{"formula": "Ge5C3", "sg": "I-42m", "xc": "BEEF-vdW", "formation energy [eV/atom]": 0.54}